Calculations on an O atom (bonded to 1 In, 1 Ga and 2 Zn; 3.62 Å from the defect) at an O vacancy holding one H (charge -1; as H on metal; the missing O was bonded to 1 In, 1 Ga and 2 Zn; nearest metals Ga at 1.7 Å, Zn at 2.0 Å, Zn at 2.4 Å, In at 3.1 Å and Ga at 3.2 Å) in amorphous InGaZnO4 with HSE06 on r2SCAN geometries (remark: such values missed their lab check; a learned potential made the glass; it may ionize in a larger cell; metals trap two of the electrons, and in HSE06 such forms are almost never as stable as charge +1) yield a ¹⁷O QCC (C_Q) of 2.84 MHz.